- amorphous Ga-Zn oxide (Ga:Zn = 1:5), Ga atom (bonded to 4 O at 1.81 to 1.87 Å) (the 3rd highest in coupling of 3 such), defect-free, quenched sample 6: HSE06 on r2SCAN geometries (remark: such values missed their lab check; a learned potential made the glass) ⁷¹Ga NMR quadrupolar coupling parameter C_Q -15.9 MHz
- clean m-HfO2(-111), O atom (bonded to C, and to Hf of the surface; O-C 1.19 Å, O-surface Hf 2.32 Å) of intact adsorbed CoCp(CO)2, coverage 0.76 × 10¹⁴ cm⁻²: PBEsol ΔSCF on r2SCAN+rVV10 geometries (remark: its lab check passed, but had no case like this) BE(O 1s) relative to E_vac of the surface prior to adsorption (single-line experimental calibration) 538.21 eV, O 1s binding energy shift relative to the substrate peak 2.56 eV